DFT (PBEsol) predicts that In2Au3PdCa2 (P3m1) (+2% equibiaxial strain in (0001)) has an electronic DOS in a window of about ±0.2 eV centered on the Fermi energy of 0.472 states/eV per atom, an E_strained − E_unstrained of 8.221 meV per atom and a mean in-plane stress (negative in compression) of 3.029 GPa.
DFT (r2SCAN) predicts that Co4TaCa2Si3 (P-4m2) has an electronic DOS in a window of about ±0.2 eV centered on the Fermi energy of 0.664 states/eV per atom, a G_H of 61.43 GPa, an isotropic Young's modulus in the Voigt–Reuss–Hill (VRH) scheme of 159.1 GPa, a second-order elastic constant C11 of 199.7 GPa, a second-order elastic constant C12 of 116.1 GPa and a second-order elastic constant C13 of 92.00 GPa.
DFT (PBEsol) predicts that MoNi4 (I4/m) (+1.5% uniaxial strain along [110], other dimensions held) has an electronic DOS in a window of about ±0.2 eV centered on the Fermi energy of 1.034 states/eV per atom, an E_strained − E_unstrained of 2.733 meV per atom and a tension-positive uniaxial stress of 5.505 GPa.
DFT (PBEsol) predicts that Al2NiIr2MnZr2 (P-4m2) has an electronic DOS in a window of about ±0.2 eV centered on the Fermi energy of 0.538 states/eV per atom, a G_H of 76.52 GPa, an isotropic Young's modulus in the Voigt–Reuss–Hill (VRH) scheme of 203.6 GPa, a second-order elastic constant C11 of 314.1 GPa, a second-order elastic constant C12 of 124.3 GPa and a second-order elastic constant C13 of 162.3 GPa.